Simulation summary

DyCr4Fe2Ga6 [Immm] by GGA-PBE → energy of formation -0.1 eV/atom
orthorhombic KFeHf2O6 [Pmmm, orthorhombic] by GGA-PBE (remark: doubtful: it includes the strain energy of another functional's geometry) → energy of formation -2.6 eV/atom
tetragonal HfSnO4 [P-4m2, tetragonal] by r²SCAN → energy of formation -2.8 eV/atom
C14 ZrCr2 [P63/mmc, hexagonal] by BLYP (remark: doubtful: it includes the strain energy of another functional's geometry) → energy of formation 0.0 eV/atom
TaNbCN [Pmm2] by rVV10 → energy of formation -0.7 eV/atom
tetragonal Y2PdCdSn4 [P4/mmm, tetragonal] by PET-OMat-S (machine-learned potential) → energy of formation -0.6 eV/atom
TaReS2Se2 [P3m1] by PBE+D3(BJ) → energy of formation -0.6 eV/atom
FePtCo6 [P4/mmm] by BLYP (remark: doubtful: it includes the strain energy of another functional's geometry) → energy of formation 0.1 eV/atom